Computed values

Compound; Space group; System; Theory; Remark; Surface energy [J/m2]
strontium palladium phosphide (SrPd2P4); I4/mmm, tetragonal; (100) slab, 10.3 Å film; DFT (LDA); doubtful: it includes the strain energy of another functional's geometry; 0.84
(101) MoSi2-type Au2Al surface; -; 12.4 Å film; DFT-PBEsol; -; 1.38
(110) intermetallic V4W3Cr surface; P4/mmm, tetragonal; 10.7 Å film; DFT-PBEsol; -; 3.14
Co5Pd; P4/mmm; (110) surface, 5.4 Å film; DFT-PBEsol; -; 2.59